- ZnSnO₃ (amorphous), reaction Zn-O + HCl → Zn-Cl + H-O of one molecule with one Zn-O bond, at a single typical bond 1.93 Å long, where the attacked zinc has 4 Zn–O bonds and the leaving oxygen has 3 O–Zn and 1 O–Sn bonds, the reacting one at 110°, 119° and 126° to the others: r²SCAN+rVV10 (remark: this method missed its lab check on reaction energies; a learned potential made the glass; other bonds change too; the search is unsure in glasses with a metal; the molecule falls apart with no barrier; the attacked bond doesn't fully break; the energy may include a settling of the glass) ΔrG at 25 °C and gas partial pressures of 1 bar each 0.92 eV, ΔrG at 400 °C and gas partial pressures of 1 bar each 1.55 eV, ΔrG at 900 °C and gas partial pressures of 1 bar each 2.38 eV